{"formula": "orthorhombic rubidium lithium vanadium sulfide Rb2LiVS4", "sg": "No. 70", "case": "titanium replacing vanadium, 1 in 4", "xc": "PBEsol", "unit-cell parameter a [Å]": 5.774, "b-axis lattice constant [Å]": 12.95, "c-axis length [Å]": 23.29, "average of the 4 shortest interatomic distances from the doping site [Å]": 2.246, "per-atom volume change ΔV/V0 [%]": 0.625}
{"formula": "trigonal Y-Au-Al compound Y3Au2Al3", "sg": "No. 157", "case": "cadmium replacing gold, 1 in 6", "xc": "MACE-MPA-0 (machine-learned potential)", "substitution energy [eV]": 1.32}
{"formula": "Fr2ZnTe2", "sg": "C2/c", "xc": "r2SCAN+D3(BJ)-ATM", "calculated largest gap near EF [eV]": 2.268, "calculated HOMO-LUMO gap [eV]": 2.268}
{"formula": "orthorhombic titanium molybdenum tantalum silicide TiMo2TaSi4", "sg": "No. 25", "case": "vanadium replacing molybdenum (next to 2 Mo, 6 Si and 4 Ta), 1 in 8", "xc": "r2SCAN", "substitution energy [eV]": -0.31}
{"formula": "tetragonal BeCN2 (110) surface", "sg": "No. 122", "case": "5.4 Å film", "xc": "HSEsol", "IP [eV]": 7.45}
{"formula": "Mn7FeAl8", "sg": "Fd-3m", "case": "far pair", "xc": "PBEsol", "minimum Fe–Fe separation [Å]": 5.039}
{"formula": "hexagonal calcium bismuth oxide Ca5Bi3O12", "sg": "No. 189", "case": "neutral bismuth self-interstitial, 40-atom cell", "xc": "PBEsol", "average DOS within approximately ±0.4 eV of the Fermi level [states/eV per atom]": 0.154}
{"formula": "1T-PtSe2", "sg": "P-3m1", "case": "Lu substituting for Pt, 1 in 9", "xc": "vdW-DF-cx", "average DOS within approximately ±0.4 eV of the Fermi level [states/eV per atom]": 0.268}
{"formula": "w-InN (10-10) surface", "case": "6.1 Å film", "experiment": "InN (P63mc): electron affinity = 5.8 eV (approximate)", "xc": "HSE06", "conduction band minimum below the vacuum level [eV]": 4.39}
{"formula": "triclinic Ga7PSb6", "sg": "No. 1", "case": "neutral vacant gallium site (site 6 of 7), 28-atom cell, from the pure elements", "xc": "mBEEF", "remark": "doubtful: it includes the strain energy of another functional's geometry", "energy of formation [eV]": 2.51}
{"formula": "tetragonal zirconium nickel silicide ZrNi2Si2", "sg": "No. 139", "case": "cobalt replacing silicon, 1 in 10", "xc": "PBEsol", "average DOS within approximately ±0.4 eV of the Fermi level [states/eV per atom]": 0.669}
{"formula": "trigonal Ti6Ge2Si", "sg": "No. 157", "case": "antimony replacing silicon, 1 in 6", "xc": "SevenNet-0 (machine-learned potential)", "substitution energy [eV]": 1.10}